Relaxed structures from a DFT study of Zr(CH3)Br3 adsorbed on Al-terminated D023-ZrAl3(110)

They can include metastable forms and reference structures, such as a clean host or a free molecule. Learned potentials proposed many of the starting structures, and made any amorphous part.

A slab (Al66Br3CH3Zr19), relaxed in rev-vdW-DF2 with the first 48 atoms held:
92
Lattice="12.1265 0 0 -0.2084 12.1247 0 0 0 25" pbc="T T F"
Al 6.063 0 6
Al 0.993 1.01 6
Al 8.05 2.021 6
Al 2.979 3.031 6
Al 10.036 4.042 6
Al 4.966 5.052 6
Al -0.104 6.062 6
Al 6.952 7.073 6
Al 1.882 8.083 6
Al 8.938 9.094 6
Al 3.869 10.104 6
Al 10.925 11.114 6
Al 3.529 0.505 7.417
Zr 10.662 1.439 7.417
Zr 5.437 2.602 7.417
Al 0.444 3.537 7.417
Al 7.502 4.546 7.417
Zr 2.508 5.481 7.417
Zr 9.41 6.644 7.417
Al 4.416 7.579 7.417
Al 11.474 8.588 7.417
Zr 6.481 9.523 7.417
Zr 1.256 10.685 7.417
Al 8.389 11.62 7.417
Al 6.063 0 8.834
Al 0.993 1.01 8.834
Al 8.05 2.021 8.834
Al 2.979 3.031 8.834
Al 10.036 4.042 8.834
Al 4.966 5.052 8.834
Al -0.104 6.062 8.834
Al 6.952 7.073 8.834
Al 1.882 8.083 8.834
Al 8.938 9.094 8.834
Al 3.869 10.104 8.834
Al 10.925 11.114 8.834
Zr 3.451 0.581 10.25
Al 10.584 1.516 10.25
Al 5.515 2.525 10.25
Zr 0.522 3.46 10.25
Zr 7.423 4.623 10.25
Al 2.43 5.558 10.25
Al 9.488 6.567 10.25
Zr 4.495 7.502 10.25
Zr 11.396 8.665 10.25
Al 6.403 9.599 10.25
Al 1.334 10.608 10.25
Zr 8.467 11.543 10.25
Al 8.048 2.018 11.631
Al 10.032 4.047 11.558
Al -0.101 6.064 11.579
Al 1.877 8.08 11.58
Al 3.86 10.107 11.559
Al 5.86 12.123 11.58
Al 0.983 1.008 11.683
Al 2.969 3.013 11.711
Al 4.981 5.058 11.701
Al 6.957 7.078 11.673
Al 8.954 9.119 11.72
Al 10.899 11.103 11.724
Zr 10.635 1.469 13.047
Zr 2.501 5.488 13.043
Zr 9.43 6.645 13.036
Zr 6.457 9.54 13.028
Zr 1.253 10.666 13.039
Zr 5.454 2.574 13.11
Al 7.454 4.613 13.341
Al 3.44 0.559 13.377
Al 0.527 3.466 13.413
Al 4.487 7.503 13.402
Al 11.396 8.665 13.43
Al 8.403 11.613 13.405
Al 10.081 4.075 14.187
Al -0.089 6.068 14.232
Al 1.877 8.068 14.232
Al 3.837 10.063 14.194
Al 5.814 12.047 14.305
Al 8.088 2.076 14.446
Al 6.981 7.104 14.441
Al 0.952 0.983 14.461
Al 4.94 5.061 14.543
Al 8.93 9.134 14.543
Al 10.879 11.121 14.547
Al 2.98 3.069 14.591
Zr 5.694 2.423 16.1
C 8.084 2.331 16.61
H 8.826 1.52 16.715
H 8.604 3.292 16.741
Br 5.603 12.009 16.91
Br 5.816 4.941 17.006
Br 3.144 2.461 17.066
H 7.463 2.198 17.532

A slab (Al66Br3CH3Zr19), relaxed in rev-vdW-DF2 with the first 48 atoms held:
92
Lattice="12.1265 0 0 -0.2084 12.1247 0 0 0 25" pbc="T T F"
Al 6.063 0 6
Al 0.993 1.01 6
Al 8.05 2.021 6
Al 2.979 3.031 6
Al 10.036 4.042 6
Al 4.966 5.052 6
Al -0.104 6.062 6
Al 6.952 7.073 6
Al 1.882 8.083 6
Al 8.938 9.094 6
Al 3.869 10.104 6
Al 10.925 11.114 6
Al 3.529 0.505 7.417
Zr 10.662 1.439 7.417
Zr 5.437 2.602 7.417
Al 0.444 3.537 7.417
Al 7.502 4.546 7.417
Zr 2.508 5.481 7.417
Zr 9.41 6.644 7.417
Al 4.416 7.579 7.417
Al 11.474 8.588 7.417
Zr 6.481 9.523 7.417
Zr 1.256 10.685 7.417
Al 8.389 11.62 7.417
Al 6.063 0 8.834
Al 0.993 1.01 8.834
Al 8.05 2.021 8.834
Al 2.979 3.031 8.834
Al 10.036 4.042 8.834
Al 4.966 5.052 8.834
Al -0.104 6.062 8.834
Al 6.952 7.073 8.834
Al 1.882 8.083 8.834
Al 8.938 9.094 8.834
Al 3.869 10.104 8.834
Al 10.925 11.114 8.834
Zr 3.451 0.581 10.25
Al 10.584 1.516 10.25
Al 5.515 2.525 10.25
Zr 0.522 3.46 10.25
Zr 7.423 4.623 10.25
Al 2.43 5.558 10.25
Al 9.488 6.567 10.25
Zr 4.495 7.502 10.25
Zr 11.396 8.665 10.25
Al 6.403 9.599 10.25
Al 1.334 10.608 10.25
Zr 8.467 11.543 10.25
Al 8.049 2.016 11.585
Al 10.027 4.04 11.554
Al 12.018 6.056 11.605
Al 1.896 8.088 11.617
Al 3.873 10.111 11.56
Al 5.858 12.121 11.589
Al 1.011 1.017 11.703
Al 2.967 3.02 11.717
Al 4.976 5.064 11.717
Al 6.948 7.058 11.705
Al 8.948 9.1 11.708
Al 10.926 11.111 11.693
Zr 10.67 1.422 13.046
Zr 5.452 2.584 13.042
Zr 2.493 5.492 13.036
Zr 9.416 6.632 13.041
Zr 1.271 10.677 13.045
Zr 6.511 9.508 13.07
Al 11.458 8.603 13.196
Al 3.471 0.568 13.413
Al 0.505 3.477 13.408
Al 7.433 4.603 13.411
Al 4.466 7.522 13.396
Al 8.488 11.52 13.456
Al 8.056 2.002 14.236
Al 10.018 4.011 14.186
Al 3.901 10.122 14.198
Al 5.876 12.117 14.241
Al -0.089 6.017 14.326
Al 1.913 8.066 14.368
Al 1.02 1.037 14.512
Al 2.979 3.034 14.527
Al 4.957 5.054 14.525
Al 6.91 7.04 14.502
Al 10.957 11.168 14.601
Al 8.948 9.049 14.701
Zr 11.428 8.645 16.027
C 9.11 8.635 16.838
Br 11.355 6.085 16.875
Br 1.905 8.526 16.898
H 8.688 7.628 16.958
H 8.291 9.37 16.955
Br 11.367 11.076 17.191
H 9.731 8.839 17.737

A slab (Al66Br3CH3Zr19), relaxed in rev-vdW-DF2 with the first 48 atoms held:
92
Lattice="12.1265 0 0 -0.2084 12.1247 0 0 0 25" pbc="T T F"
Al 6.063 0 6
Al 0.993 1.01 6
Al 8.05 2.021 6
Al 2.979 3.031 6
Al 10.036 4.042 6
Al 4.966 5.052 6
Al -0.104 6.062 6
Al 6.952 7.073 6
Al 1.882 8.083 6
Al 8.938 9.094 6
Al 3.869 10.104 6
Al 10.925 11.114 6
Al 3.529 0.505 7.417
Zr 10.662 1.439 7.417
Zr 5.437 2.602 7.417
Al 0.444 3.537 7.417
Al 7.502 4.546 7.417
Zr 2.508 5.481 7.417
Zr 9.41 6.644 7.417
Al 4.416 7.579 7.417
Al 11.474 8.588 7.417
Zr 6.481 9.523 7.417
Zr 1.256 10.685 7.417
Al 8.389 11.62 7.417
Al 6.063 0 8.834
Al 0.993 1.01 8.834
Al 8.05 2.021 8.834
Al 2.979 3.031 8.834
Al 10.036 4.042 8.834
Al 4.966 5.052 8.834
Al -0.104 6.062 8.834
Al 6.952 7.073 8.834
Al 1.882 8.083 8.834
Al 8.938 9.094 8.834
Al 3.869 10.104 8.834
Al 10.925 11.114 8.834
Zr 3.451 0.581 10.25
Al 10.584 1.516 10.25
Al 5.515 2.525 10.25
Zr 0.522 3.46 10.25
Zr 7.423 4.623 10.25
Al 2.43 5.558 10.25
Al 9.488 6.567 10.25
Zr 4.495 7.502 10.25
Zr 11.396 8.665 10.25
Al 6.403 9.599 10.25
Al 1.334 10.608 10.25
Zr 8.467 11.543 10.25
Al 8.051 2.025 11.603
Al 10.032 4.04 11.588
Al -0.096 6.057 11.557
Al 1.885 8.087 11.581
Al 3.863 10.1 11.58
Al 5.859 12.119 11.561
Al 1.008 1.034 11.727
Al 2.988 3.035 11.683
Al 4.991 5.066 11.721
Al 6.938 7.049 11.721
Al 8.935 9.087 11.678
Al 10.913 11.108 11.696
Zr 5.462 2.577 13.039
Zr 2.51 5.502 13.037
Zr 9.435 6.617 13.034
Zr 6.459 9.522 13.037
Zr 1.261 10.684 13.041
Zr 10.643 1.453 13.115
Al 3.428 0.588 13.446
Al 0.526 3.485 13.353
Al 7.482 4.565 13.422
Al 4.492 7.507 13.426
Al 11.41 8.653 13.387
Al 8.44 11.538 13.368
Al -0.072 6.099 14.194
Al 1.888 8.103 14.233
Al 3.85 10.107 14.232
Al 5.816 12.096 14.196
Al 10.086 4.096 14.316
Al 8.002 1.981 14.358
Al 8.914 9.049 14.447
Al 3.022 3.07 14.455
Al 5.006 5.05 14.545
Al 6.957 7.038 14.543
Al 10.957 11.075 14.537
Al 0.964 1 14.672
Zr 10.606 1.56 16.125
C 0.859 1.451 16.778
Br 8.033 1.667 16.928
H 1.297 2.447 16.93
Br 10.745 4.086 16.91
H 1.644 0.694 16.959
Br 10.412 11.151 17.052
H 0.184 1.271 17.653

A slab (Al66Br3CH3Zr19), relaxed in rev-vdW-DF2 with the first 48 atoms held:
92
Lattice="12.1265 0 0 -0.2084 12.1247 0 0 0 25" pbc="T T F"
Al 6.063 0 6
Al 0.993 1.01 6
Al 8.05 2.021 6
Al 2.979 3.031 6
Al 10.036 4.042 6
Al 4.966 5.052 6
Al -0.104 6.062 6
Al 6.952 7.073 6
Al 1.882 8.083 6
Al 8.938 9.094 6
Al 3.869 10.104 6
Al 10.925 11.114 6
Al 3.529 0.505 7.417
Zr 10.662 1.439 7.417
Zr 5.437 2.602 7.417
Al 0.444 3.537 7.417
Al 7.502 4.546 7.417
Zr 2.508 5.481 7.417
Zr 9.41 6.644 7.417
Al 4.416 7.579 7.417
Al 11.474 8.588 7.417
Zr 6.481 9.523 7.417
Zr 1.256 10.685 7.417
Al 8.389 11.62 7.417
Al 6.063 0 8.834
Al 0.993 1.01 8.834
Al 8.05 2.021 8.834
Al 2.979 3.031 8.834
Al 10.036 4.042 8.834
Al 4.966 5.052 8.834
Al -0.104 6.062 8.834
Al 6.952 7.073 8.834
Al 1.882 8.083 8.834
Al 8.938 9.094 8.834
Al 3.869 10.104 8.834
Al 10.925 11.114 8.834
Zr 3.451 0.581 10.25
Al 10.584 1.516 10.25
Al 5.515 2.525 10.25
Zr 0.522 3.46 10.25
Zr 7.423 4.623 10.25
Al 2.43 5.558 10.25
Al 9.488 6.567 10.25
Zr 4.495 7.502 10.25
Zr 11.396 8.665 10.25
Al 6.403 9.599 10.25
Al 1.334 10.608 10.25
Zr 8.467 11.543 10.25
Al 6.08 0.007 11.642
Al 8.053 2.03 11.557
Al 10.041 4.041 11.587
Al -0.104 6.06 11.585
Al 1.875 8.08 11.556
Al 3.866 10.095 11.599
Al 1.003 1.016 11.704
Al 2.977 3.023 11.7
Al 4.981 5.058 11.7
Al 6.94 7.063 11.718
Al 8.947 9.108 11.72
Al 10.919 11.098 11.707
Zr 5.454 2.598 13.037
Zr 9.425 6.63 13.042
Zr 6.466 9.536 13.037
Zr 1.264 10.675 13.046
Zr 10.691 1.428 13.062
Zr 2.52 5.456 13.057
Al 3.537 0.499 13.182
Al 7.443 4.616 13.412
Al 4.481 7.513 13.398
Al 11.405 8.649 13.417
Al 8.426 11.573 13.416
Al 0.54 3.442 13.459
Al 8.085 2.046 14.183
Al 10.059 4.037 14.239
Al -0.099 6.044 14.237
Al 1.86 8.05 14.188
Al 3.881 10.032 14.318
Al 6.054 0.001 14.435
Al 4.991 5.081 14.514
Al 6.952 7.08 14.528
Al 8.929 9.102 14.529
Al 10.894 11.088 14.519
Al 3.018 3.055 14.614
Al 0.987 0.976 14.662
Zr 3.609 0.491 16.017
C 6.001 0.379 16.58
H 6.679 11.838 16.55
H 6.356 1.399 16.776
Br 3.453 10.042 16.885
Br 1.12 0.544 17.184
Br 3.795 2.901 17.168
H 5.487 0.012 17.495
